Simulation summary

| crystal | system | theory | result |
|---|---|---|---|
| Ni3GeTe2 | isolated sheet, double layer, interlayer rotation 180°, Te–Te eclipsed across the interface | DFT (LDA) | density of states N(E) averaged over approximately E_F ± 0.2 eV 0.568 states/eV per atom; interlayer binding energy of the bilayer 0.225 J/m2 |
| MnSeTe | isolated sheet | DFT-HSE06 | density of states N(E) averaged over approximately E_F ± 0.2 eV 0.240 states/eV per atom; spin polarisation in the vicinity of the Fermi level 67.43 %; largest on-site spin moment 3.827 μ_B |